{"compound": "ordered Cs0.4K0.6Cl0.2I0.8", "space_group": "Immm", "method": "r2SCAN", "remark": "doubtful: the cell and its end members may not have kept one structure", "ΔH_mix relative to Cs5ClI4 (Immm) and K5ClI4 (Immm) [meV/atom]": 15.80}